## Sr2Mg2Au (C2/c)
r2SCAN results
absorption of a small sphere in water (400 to 700 nm): 35 μm²/μm³
absorption of a small sphere in water (700 to 1350 nm): 5.3 μm²/μm³

## BaSrMgBi$_{2}$ (Cmc2$_{1}$, no. 36)
r2SCAN+rVV10 results
energy above hull: 0.0 meV/atom
cohesive energy: 3.24 eV/atom
density: 6.00 g/cm³
formation energy with spin-orbit coupling: -1.001 eV/atom

## α-sodium alanate
r2SCAN results
bulk modulus: 21 GPa

## CsRb3Cd2Pb2 (Pm)
r2SCAN results
hole mass (at 12° from [10−1]): 0.82 m_e
hole mass (along b): 2.0 m_e
hole mass (at 14° from [101]): 4.1 m_e